Simulation summary

Task: estimate the HISS result for N on Si's site near the interface of SiO2 on Si0.75Ge0.25(001) strained to Si (2.4 angstroms inside the Si0.75Ge0.25 from interface 1) (remark: one site in one model; shallow levels aren't counted; includes a wider rearrangement of the stack).
Answer: lowest-energy charge state with the Fermi level at the Si0.75Ge0.25 valence band edge 1 e and charge state with the lowest formation energy for EF at the CBM of Si0.75Ge0.25 -1 e